formula; symmetry; theory; result
W₂Zn₉Ga₃; P-3m1; r²SCAN; "smallest zinc–zinc separation d_min 2.59 angstrom; closest W–Ga contact distance 2.61 angstrom"
Y₂Mn₁₂GaGe₁₁; P6mm; r²SCAN; "closest Ga–Ge contact distance 2.50 angstrom; closest Mn–Ge contact distance 2.51 angstrom; smallest germanium–germanium separation d_min 2.53 angstrom; closest Y–Ge contact distance 2.80 angstrom; closest Y–Ga contact distance 2.82 angstrom"
NiIn(BO₃)₂; P-1; r2SCAN+U; "closest B–O contact distance 1.36 angstrom; closest Ni–O contact distance 1.91 angstrom; closest In–O contact distance 2.13 angstrom"
BaCaCoO₄; P2₁/m; r2SCAN+U; "closest Co–O contact distance 1.76 angstrom; closest Ca–O contact distance 2.35 angstrom; closest Ba–O contact distance 2.58 angstrom"
C38H32As2; C2; r2SCAN+rVV10; "closest C–H contact distance 1.08 angstrom; smallest carbon–carbon separation d_min 1.39 angstrom; closest C–As contact distance 1.95 angstrom"
Ca(SCN)₂·2H₂O; Pnma; r2SCAN+rVV10; "closest O–H contact distance 0.98 angstrom; closest C–N contact distance 1.17 angstrom; closest C–S contact distance 1.63 angstrom; closest Ca–N contact distance 2.37 angstrom"
Ba₂Pd₆ZnAs; C2/m; r²SCAN; "closest Pd–As contact distance 2.45 angstrom; closest Pd–Zn contact distance 2.54 angstrom; closest Ba–Pd contact distance 3.19 angstrom"
Rb3Lu(BO3)2; P-3m1; r²SCAN; "closest B–O contact distance 1.39 angstrom; closest Lu–O contact distance 2.24 angstrom; closest Rb–O contact distance 2.83 angstrom"
YScCo2Al; Imm2; r²SCAN; "smallest cobalt–cobalt separation d_min 2.26 angstrom; closest Co–Al contact distance 2.52 angstrom; closest Y–Co contact distance 2.80 angstrom; closest Sc–Co contact distance 2.84 angstrom"
Sc4AuC2As; P-6m2; r²SCAN; "closest Sc–C contact distance 2.28 angstrom; closest Sc–As contact distance 2.76 angstrom; closest Sc–Au contact distance 2.92 angstrom"
MnH₂Cl₆; C2/c; r2SCAN+U+rVV10; "closest H–Cl contact distance 1.30 angstrom; closest Mn–Cl contact distance 2.18 angstrom"
Ba₃Ti₃O₈; P-1; r2SCAN+U; "closest Ti–O contact distance 1.85 angstrom; closest Ba–O contact distance 2.80 angstrom"
Sc₃Zr₃MnTe₂; P-62m; r²SCAN; "closest Zr–Mn contact distance 2.66 angstrom; closest Zr–Te contact distance 3.03 angstrom; closest Sc–Te contact distance 3.06 angstrom"
ordered SnTe₀.₇₅S₀.₂₅; R-3m; r2SCAN+rVV10; "closest Sn–S contact distance 2.94 angstrom; closest Sn–Te contact distance 3.15 angstrom"
Sr₆Au₂In; Immm; r²SCAN; "smallest gold–gold separation d_min 2.95 angstrom; closest Sr–Au contact distance 3.15 angstrom; closest Sr–In contact distance 3.51 angstrom"
Y₅SiS₄; I4/m; r²SCAN; "closest Y–Si contact distance 2.77 angstrom; closest Y–S contact distance 2.78 angstrom"
Y₂AuAl₆Si₄; R-3m; r²SCAN; "closest Al–Si contact distance 2.50 angstrom; closest Au–Al contact distance 2.55 angstrom; closest Y–Si contact distance 2.96 angstrom"
K2Pb5Cl12; C2/m; r2SCAN+rVV10; "closest Pb–Cl contact distance 2.72 angstrom; closest K–Cl contact distance 3.03 angstrom"
C7H7ClN2O3; C2/c; r2SCAN+rVV10; "closest H–O contact distance 0.98 angstrom; closest C–H contact distance 1.08 angstrom; smallest nitrogen–nitrogen separation d_min 1.10 angstrom; closest C–O contact distance 1.22 angstrom; closest C–N contact distance 1.37 angstrom; smallest carbon–carbon separation d_min 1.38 angstrom"
BaLaAgTe₂Se; Cmcm; r2SCAN+rVV10; "closest Ag–Se contact distance 2.73 angstrom; closest Ag–Te contact distance 2.79 angstrom; closest La–Se contact distance 3.02 angstrom; closest Ba–Se contact distance 3.30 angstrom"
InNbO₄ (indium niobate); Cmmm; r²SCAN; "closest Nb–O contact distance 1.95 angstrom; closest In–O contact distance 2.12 angstrom"
CsAgIrCl₆; P312; r2SCAN+rVV10; "closest Ir–Cl contact distance 2.33 angstrom; closest Ag–Cl contact distance 2.66 angstrom; closest Cs–Cl contact distance 3.41 angstrom"
C₉H₆Cd₂Cl₃N₇; P2₁; r2SCAN+rVV10; "closest C–H contact distance 1.08 angstrom; smallest nitrogen–nitrogen separation d_min 1.30 angstrom; closest C–N contact distance 1.31 angstrom; smallest carbon–carbon separation d_min 1.38 angstrom; closest Cd–N contact distance 2.34 angstrom; closest H–Cl contact distance 2.44 angstrom"
KAlWO₅; C2/c; r²SCAN; "closest Al–O contact distance 1.78 angstrom; closest W–O contact distance 1.91 angstrom; closest K–O contact distance 2.51 angstrom"
V6AuSn; Pm-3; r²SCAN; "smallest vanadium–vanadium separation d_min 2.44 angstrom; closest V–Au contact distance 2.76 angstrom; closest V–Sn contact distance 2.78 angstrom"
BaBiCr₂O₈; C2/m; r2SCAN+U; "closest Cr–O contact distance 1.62 angstrom; closest Bi–O contact distance 2.30 angstrom; closest Ba–O contact distance 2.79 angstrom"
MoIrZn; P4mm; r²SCAN; "closest Ir–Zn contact distance 2.65 angstrom; smallest zinc–zinc separation d_min 2.65 angstrom; closest Mo–Ir contact distance 2.67 angstrom"
Ba₃CuNb₂O₉ (barium copper niobate); C2/m; r2SCAN+U; "closest Nb–O contact distance 1.89 angstrom; closest Cu–O contact distance 2.02 angstrom; closest Ba–O contact distance 2.78 angstrom"
KCoH₃; P6₃/mmc; r²SCAN; "closest Co–H contact distance 1.68 angstrom; closest K–H contact distance 2.82 angstrom"
RuBe2; P63/mmc; r²SCAN; "smallest beryllium–beryllium separation d_min 2.13 angstrom; closest Ru–Be contact distance 2.51 angstrom"
Mg₂MnSnO₆; R3; r2SCAN+U; "closest Mn–O contact distance 1.90 angstrom; closest Mg–O contact distance 2.01 angstrom; closest Sn–O contact distance 2.02 angstrom"
TiNiP2; P4/nmm; r²SCAN; "closest Ni–P contact distance 2.24 angstrom; smallest phosphorus–phosphorus separation d_min 2.47 angstrom; closest Ti–P contact distance 2.57 angstrom"